Crystal; Case; Method; Remark; Result
subsurface interstitial F under the Si-terminated hexagonal MoSi2(10-11) surface; most stable subsurface site within 2.15 Å of the surface, 1.4 F per nm²; rev-vdW-DF2; this method missed its lab check on pure metals; "ΔE_abs(F) vs. HF(g) − ½ H2(g) (< 0 exothermic) 3.21 eV; energy relative to adsorbed F 4.44 eV"
Cl absorbed interstitially just under the Sc-terminated ScSi(010) surface; c < a < b axes, Cl loading 1.7 atoms/nm², preferred subsurface site, 2.15–4.3 Å deep; r2SCAN+rVV10 on rescaled rev-vdW-DF2 geometries; "the same calculation in rev-vdW-DF2 missed its lab check on pure metals; metastable, as a structure with a displaced host atom lies over 1 eV lower"; "ΔE_abs(Cl) vs. HCl(g) − ½ H2(g) (< 0 exothermic) 1.88 eV; energy relative to adsorbed Cl 4.48 eV"